With PET-MAD-S 1.6 (machine-learned potential), we obtain for CuFr$_5$O$_2$Te in No. 123 (-2% biaxial strain in the (110) plane) (remark: without LO-TO splitting) a highest-frequency Γ mode without LO–TO splitting of 658 cm^-1.
With PET-OMat-S (machine-learned potential), we obtain for CaZn3Ga in I4mm a G$_{Hill}$ of 19.83 GPa, a VRH Young's modulus of 53.17 GPa, a C11 of 79.62 GPa, a C12 of 37.54 GPa, a C13 of 47.37 GPa and a C33 of 77.36 GPa.
With PET-OMat-S+D3(BJ) (machine-learned potential), we obtain for Be$_7$HgS$_5$Se$_3$ in No. 156 a G$_{Hill}$ of 49.63 GPa, a VRH Young's modulus of 124.3 GPa, a C11 of 147.7 GPa, a C12 of 49.24 GPa, a C13 of 41.53 GPa and a C33 of 196.3 GPa.
With r2SCAN, we obtain for BaSr3Co2Pd2N2 in Fmmm (+1% biaxial strain in the (010) plane) a longest Ba bond length in the first coordination shell of 2.852 Å and a perpendicular strain ε$_⊥$ along the (010) normal of -0.543 %.
Calculations on LiSr2AgO4 in P4/mmm with HSE06 (remark: without LO-TO splitting) yield a highest-frequency Γ mode without LO–TO splitting of 602 cm^-1.
Calculations on AlGa$_4$P$_2$As$_3$ in No. 160 with PBEsol yield an atomic volume of 21.7 Å³/atom.
With HSE06, we obtain for CuIn in No. 194 (at 20 GPa) (remark: without LO-TO splitting) a highest-frequency Γ mode without LO–TO splitting of 321 cm^-1.
Calculations on CuNb$_2$Ti$_3$ in No. 123 with r2SCAN yield an atomic volume of 16.3 Å³/atom.
Calculations on Sn3Pt2S8Se2 in P3m1 with PET-OMat-S+D3(BJ) (machine-learned potential) yield an atomic volume of 20.8 Å³/atom.
As measured, AlPd (phase not stated) has a formation enthalpy of -180 kJ/mol, or -0.95 eV/atom. Calculations on FeSi-type AlPd with r2SCAN yield a formation energy per atom of -0.93 eV/atom.
With r2SCAN, we obtain for Tl$_2$Al$_2$SSe$_3$ in No. 156 a computed E$_g$^dir of 1.603 eV.
With optB88-vdW, we obtain for ordered Ga$_{0.75}$Al$_{0.25}$P in No. 115 (on the lattice of Ga3AlAs4) a computed E$_g$^dir of 0.817 eV.
With PBEsol, we obtain for TiIr in Pmma a ρ$_{calc}$ of 13.57 g/cm^3, an average nearest-neighbor distance of 2.653 Å, a lattice parameter a of 4.410 Å, a lattice parameter b of 2.881 Å, a c of 4.623 Å and a ⟨d$_{NN}$⟩ (Ir site, 12-fold coordination) of 2.761 Å.
With rSCAN, we obtain for L12 Pt$_3$Zr in No. 221 an electronic density of states near the Fermi level (within about 0.2 eV) of 0.144 states/eV per atom.
Calculations on Ca3AsIBr2 in P4/mmm, tetragonal with PBEsol yield a K$_0$ of 36 GPa.
Calculations on V$_8$WMn$_3$ in No. 115 with PBEsol yield an atomic volume of 13.0 Å³/atom.
With PET-OMAD-S (machine-learned potential), we obtain for Zn$_2$Pb$_3$SeTe$_4$ in No. 160 an atomic volume of 27.8 Å³/atom.
Calculations on Ag$_3$Pt in No. 194 with PBEsol (remark: without LO-TO splitting) yield a highest-frequency Γ mode without LO–TO splitting of 191 cm^-1.
Calculations on RhNaS$_2$ in No. 164 with WC yield an atomic volume of 17.7 Å³/atom.
With PBEsol, we obtain for CuPdCaGe$_2$ in No. 119 a lowest Γ-point phonon frequency excluding acoustic modes (imaginary reported as negative) of 53.67 cm^-1, a ρ$_{ph}$(300 K) in the ab plane of 23.99 uOhm cm, a phonon-induced electrical resistivity in the c direction at 300 K of 14.63 uOhm cm, an e-ph coupling constant of 0.542 and a conduction-electron mean free path at 300 K of 6.060 nm.
Calculations on B$_5$N$_4$P in No. 82 with PBEsol (remark: doubtful) yield an average electron effective mass of 0.36 m0.
Calculations on Al$_6$GaSb$_7$ in No. 160 with HSE06 yield an average electron effective mass of 0.11 m0.
With PET-OMAD-S (machine-learned potential), we obtain for Cr6O in P-31m an atomic volume of 10.6 Å³/atom.
Calculations on AlZnMgCa in No. 216 (at 4.5 GPa) with LAK yield an electronic density of states near the Fermi level (within about 0.2 eV) of 0.256 states/eV per atom and a mean magnitude of the group velocity on the Fermi surface of 10.43 10⁵ m/s.